Calculated properties

a-InGaZnO4 at a low density of 4.75 g/cm³, Ga atom (neighbours O at 1.81, 1.87 and 1.87 Å; H at 1.61 Å; nearest metal Zn at 3.03 Å; 1.61 Å from the defect) at an O vacancy holding one H (charge -1; as H on metal; the missing O was bonded to 2 Ga and 1 Zn; nearest metals Zn at 1.7 Å, Ga at 1.7 Å, Ga at 2.9 Å, Ga at 3.5 Å and In at 3.8 Å); LAK on r2SCAN geometries (remark: such values missed their lab check; a learned potential made the glass; metals trap two of the electrons, and in HSE06 such forms are almost never as stable as charge +1); C_Q (e²qQ/h) of ⁷¹Ga: 10.8 MHz; electric-field-gradient (EFG) asymmetry η: 0.82